Simulation summary

Crystal & Case & Theory & Remark & Result \\
\hline
6-atom Ni cluster on the bare RuO$_2$(110) surface & unreacted with the surface & r²SCAN+rVV10 & this method missed its lab check; rests on an intact structure that is metastable against reacting with the surface; the slab's magnetism may be an artefact & energy of the heaped or upright form less the flat-lying form 0.39 eV \\
self-supporting (101)-cut sheet of tetragonal anatase (I41/amd) TiO$_2$ made up of 6 layers of cations & 2×1 cell, bare, doped with 2 Ga for Ti and 1 O vacancy per 39 Å² cell, dopants in the second cation layer & r²SCAN+rVV10 & not checked against measurements & solution energy (taking up β-Ga2O3 and giving off rutile TiO2) 0.971 eV per Ga; change on doping in the vacuum-level step (face near the dopants minus far face) -0.08 eV \\